First-principles data

| formula | space group | case | theory | remark | enthalpy of formation [eV per atom] | lab value |
|---|---|---|---|---|---|---|
| orthorhombic ZrPbCl6 | Pmma, No. 51 | - | optB88-vdW | - | -1.6 | - |
| Pb2Si3Ge5 | R3m | - | PET-MAD-S 1.6 (machine-learned potential) | - | 0.2 | - |
| orthorhombic Co3Rh | Cmmm, No. 65 | - | RPBE | - | 0.1 | - |
| monoclinic BiTl2SbTe4 | C2/m, No. 12 | - | DFT (PBEsol) | - | -0.2 | - |
| CrVCN | Cm | - | revTPSS | not the ground state; doubtful: it includes the strain energy of another functional's geometry | -0.5 | - |
| orthorhombic InBAl2Sb4 | Pmm2, No. 25 | - | DFT (PBEsol) | - | 0.1 | - |
| trigonal ordered Zr0.25Ti0.75O2 | P3m1, No. 156 | - | DFT (PBE) | - | -3.1 | - |
| monoclinic Hg3Pd7HfCa | Pm, No. 6 | - | MACE-MPA-0 (machine-learned potential) | - | -0.4 | - |
| trigonal CoIrNi | P3m1, No. 156 | - | DFT (PBEsol) | doubtful | 0.1 | - |
| GeBiSbTe4 | - | 2D slab | DFT (r2SCAN) | doubtful: it includes the strain energy of another functional's geometry | -0.1 | - |
| monoclinic GeSi2N4 | Cc, No. 9 | - | PBE+D3 | doubtful: it includes the strain energy of another functional's geometry | -0.7 | - |
| HgCd5Se5Te | Cm | - | DFT (PBEsol) | - | -0.5 | - |
| tetragonal RuPbO3 | I4/mcm, No. 140 | - | AM05 | doubtful: it includes the strain energy of another functional's geometry | -1.0 | - |
| LaBiTe3 | Cmcm | - | DFT (LDA) | - | -0.7 | - |
| trigonal HgAgI2 | P3m1, No. 156 | - | PBE+SOC | - | -0.2 | - |
| hexagonal ReWS4 | P-6m2, No. 187 | - | DFT (PBEsol) | doubtful: it includes the strain energy of another functional's geometry | -0.6 | - |
| tetragonal In2Pt8Sb | P4/mmm, No. 123 | - | DFT (PBE) | - | -0.4 | - |
| TaNb2VO10 | Pm | - | LAK | doubtful: it includes the strain energy of another functional's geometry | -2.9 | - |
| Ge2SiC3 | Cm | - | PET-OMat-S (machine-learned potential) | - | 0.4 | - |
| rutile-type ZrO2 | - | - | optB88-vdW | doubtful: it includes the strain energy of another functional's geometry | -3.7 | ZrO2 (monoclinic, P21/c): formation enthalpy = -261.5 kcal/mol, or -3.78 eV/atom (298 K) |
| TaSi2C3 | P3m1 | - | DFT (PBE) | - | -0.1 | - |
| Mg5S3Se2 | R3m | - | PET-MAD-S 1.6 (machine-learned potential) | - | -1.6 | - |
| orthorhombic Mn2CuBa2As4 | Ibam, No. 72 | - | DFT (PBE) | - | -0.6 | - |
| PbSnBi2 | R3m | - | PBE+D3(BJ)+SOC | doubtful: it includes the strain energy of another functional's geometry | 0.1 | - |
| orthorhombic ordered Hf0.75Ti0.25O2 | Cmmm, No. 65 | - | DFT (PBE) | doubtful: it includes the strain energy of another functional's geometry | -3.3 | - |
| hexagonal Tl2ZnLa2Li | P-6m2, No. 187 | - | MACE-MPA-0 (machine-learned potential) | - | -0.4 | - |
| monoclinic Al2InYN4 | P2/m, No. 10 | - | PET-OMAD-S (machine-learned potential) | - | -1.0 | - |
| ZrTiWSi6 | P2 | - | PET-OMAD-S (machine-learned potential) | - | -0.6 | - |
| monoclinic MgBaTe4 | P2_1/c, No. 14 | - | DFT (PBE) | - | -0.8 | - |
| alpha-quartz GeO2 | - | - | DFT (PBE) | doubtful: it includes the strain energy of another functional's geometry | -1.5 | formation enthalpy = -131.7 kcal/mol (quartz type) |
| orthorhombic Cu2AuCl3 | Cmc2_1, No. 36 | - | SevenNet-0 (machine-learned potential) | doubtful: it relaxed to a cell whose proportions differ from the given one's by over 8% | -0.3 | - |
| monoclinic Sc3SbSe3Te3 | Pm, No. 6 | - | DFT (LDA) | - | -1.1 | - |